Computed values

Task: estimate the r2SCAN+rVV10 result for the reaction O-H* + Ta(NMe2)5 → O-Ta(NMe2)4* + HNMe2 (first ligand exchange) on amorphous HfO<sub>2</sub> with 6.7 OH groups per square nanometer (slab model with a 1.19 nm² lateral cell) (remark: not checked against measurements; one patch of a glass that a learned potential made).
Answer: reaction energy ΔE, separated reactants → separated products -1.50 eV, energy of the separated products relative to the separated reactants, at the best site found -2.14 eV, reaction energy from separated reactants to adsorbed products, before desorption -1.82 eV and desorption energy of the gas-phase product 0.32 eV

Q: What does r2SCAN+rVV10 give for the reaction HfCp2Me2 → Hf(C5H5)2Me* + Me* (HfCp2Me2 = bis(cyclopentadienyl)dimethylhafnium) on bare (0001) face of ruthenium (1.01 nm² of surface per supercell) (remark: not checked against measurements)?
A: The ΔE<sub>r</sub> for forming the adsorbed products from the non-interacting reactants is -3.30 eV.

Task: estimate the r2SCAN+rVV10 result for the reaction O-H* + TiBr4 → O-TiBr3* + HBr on amorphous SiO<sub>2</sub> surface bearing 4.1 OH groups per nm² (1.45 nm² of surface per supercell) (remark: not checked against measurements; one patch of a glass that a learned potential made; the slab has a lower form).
Answer: ΔE<sub>r</sub> for forming the adsorbed products from the non-interacting reactants -0.35 eV, overall reaction energy, separated reactants to separated products -0.01 eV and E<sub>des</sub> of the gaseous product 0.34 eV

Q: What does r2SCAN+rVV10//rev-vdW-DF2 give for Zn(C<sub>2</sub>H<sub>5</sub>)* dissociation into Zn* and C<sub>2</sub>H<sub>5</sub>* on Mo(110) (remark: this method puts whole depositions too far uphill)?
A: The ΔE<sub>r</sub> (each adsorbed species calculated separately) is -0.82 eV.

Task: estimate the r2SCAN+rVV10 result for the reaction GeH4 → GeH3* + H* (opening one of the surface's Si-Si bonds) on H-passivated Si(110) with a single H bonded to every outermost Si atom (1.25 nm² of surface per supercell) (remark: not checked against measurements).
Answer: ΔE<sub>r</sub> for forming the adsorbed products from the non-interacting reactants 0.76 eV

Task: estimate the rev-vdW-DF2 result for the reaction Rh(C2H4)2(Cp)* + O* → Rh(C2H4)2* + cyclo[CH(O)CHCHCHCH]* on Rh(111) (remark: this method puts whole depositions too far uphill).
Answer: ΔE<sub>r</sub> (each adsorbed species calculated separately) -0.90 eV

Q: What does r2SCAN+rVV10//rev-vdW-DF2 give for H<sub>2</sub>* → 2 H* on B-precovered Ir(111) (23.3 B/nm²) (slab area 1.03 × 10⁻¹⁴ cm² per cell) (remark: not checked against measurements; the search may have missed a lower arrangement of the layer)?
A: The ΔE<sub>r</sub> (each adsorbed species calculated separately) is -1.35 eV.

Task: estimate the RPBE//r2SCAN+rVV10 result for the reaction Zr(NMe2)4 → C8H23N4Zr* + H* (by C-H scission; Zr(NMe2)4 = tetrakis(dimethylamido)zirconium) on bare (110) face of tungsten (1.13 nm² of surface per supercell) (remark: not checked against measurements).
Answer: reaction energy to the adsorbed products relative to the separated reactants (annealed surface) -0.99 eV